First-principles data

PBEsol run on (110)-oriented VPtSi surface (space group F-43m), 6.1 Å film finished: work function = 4.73 eV
PBE run on (010)-oriented orthorhombic platinum monosilicide surface, 5.4 Å film finished: work function = 4.83 eV [lab value: PtSi (Pnma): work function = 5.4 eV (300 K)]
PBEsol run on (010)-oriented ordered PtSSe0.5Te0.5 surface (space group Cm), 7.5 Å film finished: work function = 5.14 eV
revPBE+D3 run on ordered Sn0.5Ge0.5STe0.5Se0.5, atomically thin sheet (remark: doubtful) finished: work function = 5.23 eV